First-principles data

## RuNiGeSi (P2₁, monoclinic), uniaxial [010] strain of -0.5%
PET-OMat-S (machine-learned potential) results
average volume per atom: 13.0 Å³ per atom

## MgZn5S6 (Pmm2)
PBE results
average volume per atom: 20.8 Å³ per atom

## ordered Mg₀.₂Cd₀.₄Zn₀.₄S (R3m, rhombohedral)
PBE results
average volume per atom: 23.0 Å³ per atom

## Ba₂BiTaO₆ (R3̄, rhombohedral)
BLYP results
E_form: -2.75 eV/atom

## TaWCo₆ (P6̄m2, hexagonal)
LDA results
E_form: -0.28 eV/atom

## BeO (F-43m)
PBEsol results
bulk modulus B: 217 GPa
experiment: BeO (wurtzite, P63mc): bulk modulus 212 GPa (isothermal)

## ordered Sn₀.₅Ge₀.₅ (I2₁2₁2₁, orthorhombic)
LDA results
DOS near E_F (about ±0.2 eV): 0.058 states/eV per atom

## AgCuCo (I4mm, tetragonal), under 3 GPa
r²SCAN results
DOS near E_F (about ±0.2 eV): 0.690 states/eV per atom
⟨v_F⟩: 3.980 10⁵ m/s
spin polarization ratio near the Fermi energy: -61.02 %
largest single-site spin moment (m_max): 1.889 μ_B

## In₂AlP₂As (P3m1, trigonal)
PET-MAD-S 1.6 (machine-learned potential) results
elastic constant C44: 29.61 GPa
ν_H: 0.287
empirical-model Hv: 4.948 GPa
longitudinal acoustic velocity (polycrystalline average): 4.992 km/s
shear sound speed (polycrystalline): 2.730 km/s
Debye temperature from elastic constants: 310.9 K

## Li₂NbBiO₆ (R3, rhombohedral)
PBEsol results
calculated bandgap energy: 1.60 eV

## ReTe₂, freestanding sheet
MACE-MPA-0 (machine-learned potential) results
mean 2D Young's modulus: 9.24 N/m

## K₄TiSe₄ (P4̄3m, cubic)
LDA results
E_form: -1.21 eV/atom